formula  case  functional  remark  Hirshfeld charge on the Rh in the product [e]
gas-phase CH₃OH oxidative addition at (acac)Rh(COD) forming (acac)RhH(CH₃O)(COD)  acac: acetylacetonate, cod: 1,5-cyclooctadiene  ωB97X-D3(BJ)  a species has a lower, rearranged form  0.49
gas-phase conversion of the N,N'-dimethylacetamidinate complex Rh(Me-amd)(CO)₂ to RhH(Me-amd)(SiHCl₂)(CO)₂ by oxidative addition of SiH₂Cl₂  Me-amd: N,N'-dimethylacetamidinate  ωB97X-D3(BJ)  -  0.27